Computed values

At the HSE level, CdGeTeO6 (No. 149) shows a calculated band gap Eg of 3.77 eV. At the DD-r²SCANH with spin-orbit coupling level, Li2CuPSe4 (No. 82) shows a calculated band gap Eg of 2.62 eV.